Simulation summary

Compound, System, Functional, Remark, "Adsorption energy E_ads prior to reaction, with negative values for exothermic adsorption [eV]", Product energy with respect to the separated reactants [eV]
"Si(111), with one H on each top Si atom", "etch step H2O2(g) → OH (on its neighbour Si) + OH (on the site's own Si), with the surface's Si-Si (the named bond) parted, which frees SiF3(OH) (the first reaction of H2O2 near the Si-Si back bond of (*Si)SiF3; once the site has reacted with 2 HF), 1.15 nm² cell", rev-vdW-DF2//r²SCAN+rVV10, not checked against measurements, -0.25, -5.32